According to r²SCAN with independent particles and G0W0's gap, at 589 nm, AlGe2O5(OH) [Pnma] (gap: G0W0, wavelength: 589, thickness: 500) has a refractive index at 589 nm, if that lies below the direct gap of 1.80 and a birefringence at 589 nm, if that lies below the direct gap of 0.048.